We ran r²SCAN on a neutral Si vacancy in Ni4GeSi [P4mm] (24-atom cell) and found that its electronic density of states near the Fermi level (within about 0.4 eV) is 0.545 states/eV per atom.

We ran GGA-PBEsol on Mn2PtNi9 [P-3m1] and found that its electronic density of states near the Fermi level (within about 0.4 eV) is 1.309 states/eV per atom, its degree of spin polarisation around EF is -14.08 %, its Hill shear modulus is 99.35 GPa, its modulus of elasticity (Hill average) is 257.2 GPa, its C11 is 376.1 GPa and its C12 is 142.9 GPa.